Computed values

compound  symmetry  functional  heat of formation [eV/atom]
Pb2HfNbO6  R3m  DFT-PBEsol  -2.27